First-principles data

DFT (PBEsol) predicts that Sr₆SeTe₅ (C2/m) has a ΔE_f of -1.78 eV atom⁻¹.